DFT results

With r²SCAN on r²SCAN+rVV10 geometries, we obtain for 2H-WS$_{2}$ (space group P63/mmc) with Ta replacing 4.17% of the W atoms (7.7×10²⁰ cm⁻³) (non-SOC calculation, bulk layered phase, ordered array of charge-neutral dopants, undoped lattice constants from r2SCAN+rVV10) (remark: the same calculation in HSE06 missed its lab check) an optical effective mass along c of the undoped host in the rigid-band approximation at the same hole concentration of 0.957 mₑ and an optical mass m*$_{opt}$ normal to c (undoped host, rigid bands, same hole concentration) of 0.728 mₑ.

Calculations on AlCl3 adsorbed on a-SiO$_{2}$ slab with 4.1 surface OH per nm² (supercell area of 1.45 nm²) with rev-vdW-DF2//r²SCAN+rVV10 (remark: not checked against measurements; one patch of a glass that a learned potential made; the reference surface relaxed to a lower form; the slab has a lower form) yield a molecular adsorption energy (negative if bound) of -1.67 eV.

Calculations on a hydrogen interstitial in monoclinic HfO$_{2}$ (charge 0, spin 1/2, about C1 symmetry, nucleus: O with 4 Hf at 2.12 to 2.25 Å and 1 H at 2.20 Å, 2.2 Å from the atom with the most spin) with r²SCAN on HSE06 geometries (remark: this charge is never the stable one) yield an electric quadrupole interaction constant eQV_zz/h of O-17 of -0.72 MHz and a Voronoi atomic spin population ρ of 0.048 electrons.

With PBEsol, we obtain for off-center H_Si in orthorhombic Si$_{2}$Zr (space group No. 63) (Si 4c site with nearest-neighbor Si at 2.60 Å) (remark: not checked against measurements) a formation energy relative to the most stable H site in the extreme Zr-rich limit, where a native defect has zero formation energy of 0.51 eV, a formation energy relative to the most stable H site in the extreme Si-rich limit, where a native defect has zero formation energy of 1.75 eV and a formation energy above that of the most favorable H site, for chemical potentials at the middle of their allowed range of 0.51 eV.

Calculations on the reaction AlBrCl3(a) → AlCl3(a) + Br(a) on Al-terminated γ-TiAl(110) with harmonic transition-state theory on r²SCAN+rVV10//rev-vdW-DF2 (remark: the same calculation in rev-vdW-DF2 missed its lab check on barriers; the slab's lower magnetic state isn't used) yield a log10 k$_{fwd}$ (s⁻¹) at 200 °C of 2.9, a log10 k$_{fwd}$ (s⁻¹) at 300 °C of 4.6, a log10 k$_{fwd}$ (s⁻¹) at 400 °C of 5.8 and a 300 °C reverse rate constant per site at unit coverages, log10(k/s⁻¹) of 1.1.

Calculations on polar orthorhombic (Pca21) Hf0.5Zr0.5O2 with W on 6.25% of the cation sites and compensating vacancies on 3.12% of the cation sites (stress-free, one quasi-random Zr15Hf14W2O64 cell) with r²SCAN+rVV10 yield an effective number of nearest neighbors of W of 5.7, a mean interatomic distance from W to its bonded neighbors of 1.934 Å, an effective number of nearest neighbors of Hf of 6.7, a mean interatomic distance from Hf to its bonded neighbors of 2.129 Å, an effective number of nearest neighbors of Zr of 6.6 and a mean interatomic distance from Zr to its bonded neighbors of 2.139 Å.

With CCSD(T)//ωB97X-D3(BJ), we obtain for the gas-phase dissociative ionization e⁻ + PMe2(SMe) → PMe(SMe) + CH3⁺ + 2 e⁻ (remark: not checked against measurements) a 0 K thermochemical limit for the reaction of 12.69 eV.

With HSE06 (relaxed in HSE06), we obtain for N on O's site in amorphous Ga-Zn oxide (Ga:Zn = 2:1) (at an O site originally bonded to Ga at 1.86 Å, Ga at 1.92 Å, Ga at 2.02 Å) (remark: a learned potential made the glass; not checked against measurements, and a related check on crystals missed; one site in one model; includes a lasting rearrangement of the glass) a trap depth E$_{c}$ − E$_{t}$ (1+/0) of 1.59 eV, a trap level E$_{t}$ − E$_{v}$ (1+/1-) of 1.26 eV and a trap level E$_{t}$ − E$_{v}$ (1+/0) of 1.20 eV.

Calculations on the electron-impact fragmentation of OsO$_{2}$ gas into the cation OsO⁺ and the atomic anion O⁻ with r²SCAN-D4//ωB97X-D3(BJ) (remark: not checked against measurements; a ground state's spin is unsure) yield a 0 K thermochemical limit for the reaction of 14.17 eV.

With r²SCAN+rVV10, we obtain for the band of the O-H stretch of hydrogen-bonded OH bonded to two Al (one mode per cell) at the reacting site after the step O-H* + SiMe2(NMe2)2 → O-SiMe2(NMe2)* + HNMe2 on hydroxyl-terminated α-Al$_{2}$O$_{3}$(0001) (15.3 μ-OH/nm²) (simulation cell of 1.4 nm²) (remark: not checked against measurements; the product may have lower forms) an absolute IR intensity A per cell (E-field perpendicular to the surface) of 500 km/mol.

Calculations on a surface Ru atom (bonded to O and 9 Ru, and to Mo of the adsorbate; 1.1 Å below the adsorbate-free surface's top heavy atom) beside reacted MoOCl4 (split into Cl3MoO (on O and Ru) and Cl (on Ru)) on Ru(0001), with a quarter layer of O in hcp hollows (2×2) (coverage 0.99 per nm²) with PBEsol ΔSCF on r²SCAN+rVV10 geometries (remark: its lab check passed, but had no case like this; other products may be lower) yield a Ru 3d5/2 binding energy (referenced to the Fermi level, calibrated to one measured line) of 280.03 eV and a XPS chemical shift of Ru 3d5/2 from the substrate component of 0.03 eV.

With HSE06, we obtain for free-standing 2H-MoTe$_{2}$ monolayer with an adsorbed O atom (remark: the defect holds the carrier little better than the perfect sheet does; the same atoms are lower as another defect; a charge is only barely stable; such values missed their lab check) a trap level E$_{t}$ − E$_{v}$ (0/1-) of 1.49 eV, a trap depth E$_{c}$ − E$_{t}$ (0/1-) of 0.08 eV and a (0/-1) charge transition level relative to the vacuum level of -3.73 eV.

Calculations on the reaction Ti(N(CH3)2)3Cp(g) + 4 Al(CH3)3(g) + 9/2 H2(g) → Al3Ti(s) + AlCp(g) + 3 CH3NCH2(g) + 12 CH4(g) with ωB97M-V with measured sublimation enthalpies and rev-vdW-DF2's formation energy of the solid (remark: this method missed its lab check) yield a Δ$_{r}$H(298 K) of -2.82 eV.

Calculations on Cr/Mo(110) (single adatom) with transition-state theory on RPBE with r²SCAN+rVV10's prefactor (remark: the same calculation in r2SCAN+rVV10 missed its lab check on barriers; functionals disagree on its spin) yield a k$_{hop}$ per path along the easiest direction (T = 25 °C) of 8.6e+06 s⁻¹, a k$_{hop}$ per path along the easiest direction (T = 100 °C) of 1.1e+08 s⁻¹, a k$_{hop}$ per path along the easiest direction (T = 250 °C) of 1.9e+09 s⁻¹ and a k$_{hop}$ per path along the easiest direction (T = 400 °C) of 9.4e+09 s⁻¹.

With HSE06, we obtain for a gold dopant on a carbon site in 4H-CSi (lattice site of multiplicity 2 and Wyckoff letter b, bonded to 4 Si, bond lengths averaging 1.88 Å) (remark: a further charge may be stable) a most positive stable charge state of 3 e and a lowest stable net charge of -1 e.

With HSE06-D3(BJ)//r²SCAN+rVV10, we obtain for the reaction Al* + 3 F* + 2 Ga(NMe2)3(g) → AlF(NMe2)2(g) + 2 GaF(NMe2)2(g) at the added Al atom (originally bonded to 5 F) on α-AlF$_{3}$(01$\bar{1}$2) with a single AlF$_{3}$ ad-unit (cell area 1.92 nm²) (remark: r2SCAN+rVV10 missed its lab check on which materials etch) an energy change of the overall reaction per etched atom of 3.71 eV.